DFT results

Within r2SCAN meta-GGA, the niobium interstitial in cubic CoSi$_{2}$ in Fm$\bar{3}$m is found to have a Bader charge of Nb of 1.01 e, a magnetic moment of Nb of 0 μB, a relaxation volume of 17.4 Å³, a shortest Nb-Si distance of 2.51 Å and a shortest Nb-Co distance of 2.64 Å.

Within r2SCAN meta-GGA, a niobium-on-tantalum substitution in tetragonal Ta$_{4}$N$_{3}$ in I4/mmm (vacancy-ordered rock-salt structure, the lowest of the inequivalent sites) is found to have a Bader charge of Nb of 1.38 e, a magnetic moment of Nb of 0 μB, a relaxation volume of 0.3 Å³ and a shortest Nb-N distance of 2.22 Å.